First-principles data

| Compound | Space group | Method | Remark | Energy relative to the composition-weighted average of CaGa4O7 and CaAl4O7 in their C2/c forms [meV atom⁻¹] |
|---|---|---|---|---|
| CaAl2Ga2O7 | P-1 | HSE06 | doubtful: it includes the strain energy of another functional's geometry | 2.567 |